DFT results

compound; case; theory; remark; result
amorphous InGaZnO₄ with 6.9 OH/nm²; band of the antisymmetric C-H stretch of CH3 bonded to Si (6 modes per cell) at the reacting site after the step O-H* + SiMe3(NMe2) → O-SiMe3* + HNMe2, 1.2 nm² per periodic cell; DFT (PBEsol); "not checked against measurements; one small patch, and a learned potential made the glass; the product may have lower forms; rough, from few k-points"; infrared intensity (per cell, summed over both in-plane directions) 40 km/mol
Si (001) (2×1 phase, H-capped elsewhere); band of the antisymmetric Ge-H stretch of GeH3 bonded to Si (2 modes per cell) at the reacting site after the step Ge2H6(g) → GeH3* + GeH3* (at the two atoms of one dimer (bare Si and bare Sn)), 2.4 nm² per periodic cell; rev-vdW-DF2; "not checked against measurements; the product may have lower forms"; infrared intensity (per cell, field normal to the surface) 15 km/mol
SiO₂(101) (α-cristobalite, 4.9 single silanols/nm²); band of the bend of OH bonded to Si and Zn (one mode per cell) at the reacting site after the step Zn-O-H* + Hf(NMe2)4 → Zn-O-Hf(NMe2)3* + HNMe2 (earlier: ZnMe2 binds at O-H and loses Me as CH4, then H2O replaces the grafted group's Me with OH, releasing CH4), 1.6 nm² per periodic cell; DFT (PBEsol); "not checked against measurements; the product may have lower forms"; infrared intensity (per cell, field normal to the surface) 13 km/mol
(2×1)-reconstructed Ge(100) surface with each dimer atom capped by a single H; "band of the rock of CH3 bonded to N (the 3rd highest in wavenumber of 3 such; 6 modes per cell) at the reacting site after the step Ge-H* + Hf(NMe2)4 → Ge-Hf(NMe2)3* + HNMe2, 1.3 nm² per periodic cell"; DFT (PBEsol); "not checked against measurements; the product may have lower forms"; infrared intensity (per cell, field normal to the surface) 0.6 km/mol
bare GaAs(110); "band of the rock of CH3 bonded to Si (mixed with the antisymmetric Si-C stretch of CH3 bonded to Si; the 3rd highest in wavenumber of 3 such; 3 modes per cell) at the reacting site after the step SiMe3(NMe2) → SiMe3* + NMe2*, 1.4 nm² cell"; DFT (PBEsol); "not checked against measurements; the product may have lower forms; rough, from few k-points"; infrared intensity (per cell, summed over both in-plane directions) 22 km/mol
GaN(101̄0) with NH₂ and H coadsorbed one per site on all first-layer Ga and N atoms respectively; band of the antisymmetric N-H stretch of weakly hydrogen-bonded NH2 bonded to Ga (4 modes per cell) at the reacting site before the step N-H* + HfCl4 → N-HfCl3* + HCl, 1.0 nm² per periodic cell; DFT (PBEsol); "not checked against measurements; rough, from few k-points"; infrared intensity (per cell, summed over both in-plane directions) 100 km/mol
clean β-Si₃N₄(0001) slab; "band of the rock of CH3 bonded to Si (the 2nd highest in wavenumber of 3 such; 3 modes per cell) at the reacting site after the step SiMe3(NMe2) → SiMe3* + NMe2*, 1.5 nm² per periodic cell"; DFT (PBEsol); "not checked against measurements; the product may have lower forms; rough, from few k-points"; infrared intensity (per cell, summed over both in-plane directions) 350 km/mol
Ir(111), with a quarter layer of O in fcc hollows (2×2); band of the symmetric Ir-O stretch of O bonded to two Ir and Ru (one mode per cell) at the reacting site after the step RuCp2 → Ru(C5H5)* + C5H5*, 1.0 nm² cell; DFT (PBEsol); "not checked against measurements; the product may have lower forms"; infrared intensity (per cell, field normal to the surface) 0.1 km/mol
zinc-blende ZnS(110) slab bearing two intact H₂S, one SH and one H for every three surface Zn atoms; "band of the S-H stretch of weakly hydrogen-bonded SH2 bonded to Zn (the lower in wavenumber of 2 such; one mode per cell) at the reacting site before the step S-H* + HfCl4 → S-HfCl3* + HCl, 1.2 nm² per periodic cell"; DFT (PBEsol); not checked against measurements; infrared intensity (per cell, field normal to the surface) 34 km/mol
(0001)-oriented α-Al₂O₃ with a hydroxylated surface (15.3 bridging OH sites/nm²); "band of the rock of CH3 bonded to Si (mixed with the bend of OH bonded to two Al; 4 modes per cell) at the reacting site before the step O-H* + O-SiMe2(NMe2)* → (O)2SiMe2* + HNMe2 (earlier: SiMe2(NMe2)2 binds at O-H and loses NMe2 as HNMe2), 1.4 nm² per periodic cell"; DFT (PBEsol); "not checked against measurements; rough, from few k-points"; infrared intensity (per cell, summed over both in-plane directions) 930 km/mol
adsorbate-free Rh(111); band of the umbrella of CH3 bonded to Al (one mode per cell) at the reacting site after the step AlMe3 → AlMe2* + Me*, 1.0 nm² per periodic cell; rev-vdW-DF2; "not checked against measurements; the product may have lower forms"; infrared intensity (per cell, field normal to the surface) 5.7 km/mol
adsorbate-free Ru(0001); "band of the antisymmetric Ru-O stretch of O bonded to C and three Ru (mixed with the skeletal bend at Ru bonded to O and 9 Ru; 2 modes per cell) at the reacting site before the step OMe* + H* → MeOH (earlier: MeOH dissociates at a bond to H), 1.0 nm² per periodic cell"; r²SCAN+rVV10; not checked against measurements; infrared intensity (per cell, field normal to the surface) 0.1 km/mol
bare AlN(101̄0) surface with no adsorbates; "band of the symmetric Si-C stretch of CH3 bonded to Si (mixed with the Al-N stretch of N bonded to three Al and Si; skeletal bend at Al bonded to four N; the higher in wavenumber of 2 such; one mode per cell) at the reacting site after the step SiMe3(NMe2) → SiMe3* + NMe2*, 0.9 nm² per periodic cell"; DFT (PBEsol); "not checked against measurements; the product may have lower forms; less sure, as it couples to atoms that were held; rough, from few k-points"; infrared intensity (per cell, summed over both in-plane directions) 260 km/mol
(0001)-oriented SiC (4H polytype) with one OH bonded to each uppermost silicon atom; "band of the O-H stretch of hydrogen-bonded OH bonded to Si (the highest in wavenumber of 3 such; 3 modes per cell) at the reacting site after the step O-H* + HfCl4 → O-HfCl3* + HCl, 1.0 nm² per periodic cell"; DFT (PBEsol); "not checked against measurements; an idealized termination; the product may have lower forms"; infrared intensity (per cell, field normal to the surface) 11 km/mol
adsorbate-free Mo(110); band of the symmetric C-H stretch of CH3 bonded to N (one mode per cell) at the reacting site after the step NMe2* → MeN=CH2* + H* (earlier: NMe2 is adsorbed alone), 1.1 nm² per periodic cell; DFT (PBEsol); "not checked against measurements; the product may have lower forms"; infrared intensity (per cell, field normal to the surface) 18 km/mol
hydroxylated (1̄11) face of monoclinic-phase HfO₂ with singly coordinated OH at 2.3 nm⁻² and bridging OH at 2.3 nm⁻²; band of the antisymmetric S-O stretch of O bonded to Hf and S (one mode per cell) at the reacting site after the step OH* + MeSO3H → O3SMe* + H2O, 1.3 nm² per periodic cell; rev-vdW-DF2; "not checked against measurements; the product may have lower forms"; infrared intensity (per cell, field normal to the surface) 7.1 km/mol
hydroxyl-terminated hexagonal La₂O₃(0001) with a surface OH density of 10.0 nm⁻²; band of the O-H stretch of OH bonded to two La (one mode per cell) at the reacting site after the step O-H* + HfCl4 → O-HfCl3* + HCl, 1.2 nm² per periodic cell; r²SCAN+rVV10; "not checked against measurements; one of several forms of this termination; the product may have lower forms"; infrared intensity (per cell, field normal to the surface) 7.2 km/mol
adsorbate-free Al(111); band of the symmetric Si-C stretch of CH3 bonded to Si (one mode per cell) at the reacting site after the step SiMe3* → SiMe2* + Me* (earlier: SiMe3(NMe2) dissociates at its bond to NMe2), 1.1 nm² per periodic cell; DFT (PBEsol); "not checked against measurements; the product may have lower forms"; infrared intensity (per cell, field normal to the surface) 3.2 km/mol
hydroxylated (1̄11)-oriented monoclinic ZrO₂ surface with 4.5 × 10¹⁴ bridging OH/cm²; "band of the Zr-O stretch of O bonded to Hf and Zr (mixed with the antisymmetric Zr-O stretch of O bonded to Hf and three Zr; one mode per cell) at the reacting site before the step O-HfCl3* + H2O → O-HfCl2(OH)* + HCl (earlier: HfCl4 binds at O-H and loses Cl as HCl), 1.3 nm² per periodic cell"; rev-vdW-DF2; "not checked against measurements; less sure, as it couples to atoms that were held"; infrared intensity (per cell, field normal to the surface) 20 km/mol